DFT results

harmonic transition-state theory on rev-vdW-DF2 predicts that breakdown of CHCC already adsorbed on ruthenium (10-11) into CHC* and adsorbed C (remark: this method missed its lab check on barriers) has a log10 of the forward rate constant in s⁻¹ (200 °C) of 3.7, a log10 of the forward rate constant in s⁻¹ (300 °C) of 5.3, a log10 of the forward rate constant in s⁻¹ (400 °C) of 6.5 and a log10 of the backward rate constant in s⁻¹ (300 °C, per site at unit coverages) of -2.5.
harmonic transition-state theory on optB88-vdW//rev-vdW-DF2 predicts that MoF2(a) → MoF(a) + F(a) on the Mo(110) surface with a preadsorbed fluorine density of 3.6 atoms/nm² (lateral cell area: 1.12 nm²) (remark: the same calculation in rev-vdW-DF2 missed its lab check on clean surfaces' barriers) has a log10 of the forward rate constant in s⁻¹ (200 °C) of 3.0, a log10 of the forward rate constant in s⁻¹ (300 °C) of 4.8, a log10 of the forward rate constant in s⁻¹ (400 °C) of 6.0 and a log10 of the backward rate constant in s⁻¹ (300 °C, per site at unit coverages) of 5.9.